Within PBEsol + Boltzmann transport, tetragonal MgAl2 (I41/amd, no. 141) (remark: the same calculation in r2SCAN missed its lab check) is found to have a phonon-limited resistivity at 295 K (along a) of 5.43 μΩ cm, a phonon-limited resistivity at 295 K (along c) of 6.24 μΩ cm and a phonon-limited resistivity at 295 K (averaged over directions) of 5.68 μΩ cm.
Butanethiol adsorbed on a-HfO2 surface covered with fluorine at 6.7 atoms/nm² (1.19 nm² surface unit cell, gas-phase pressure of 10 Pa) was studied in transition-state theory on HSE06-D3(BJ)//r²SCAN+rVV10 (remark: not checked against measurements; includes a rearrangement of the surface; one patch of a glass that a learned potential made; the slab has a lower form), where its log10 of the equilibrium fractional coverage by the intact molecule, ignoring reactions (250 °C) equals -0.5.
AlCl3(ads) → AlCl2(ads) + Cl(ads) on Al-terminated Al3Ti(110) was studied in harmonic transition-state theory on r²SCAN+rVV10//rev-vdW-DF2 (remark: the same calculation in rev-vdW-DF2 missed its lab check on barriers), where its log10 of the forward rate constant in s⁻¹ (200 °C) equals 9.7, its log10 of the forward rate constant in s⁻¹ (300 °C) equals 10.3, its log10 of the forward rate constant in s⁻¹ (400 °C) equals 10.7, its log10 of the backward rate constant in s⁻¹ (300 °C, per site at unit coverages) equals 11.7 and its log10 of the reaction probability per collision from the gas (300 °C) equals 0.0.
Within a collision-limit estimate on ωB97M(2)//PBE0-D3(BJ), the gas-phase reaction YCp3(PH3) → YCp3 + PH3 (remark: not checked against measurements) is found to have a log10 of an upper bound on the high-pressure rate constant in s⁻¹ (200 °C) of 12.0 and a log10 of an upper bound on the high-pressure rate constant in s⁻¹ (300 °C) of 12.9.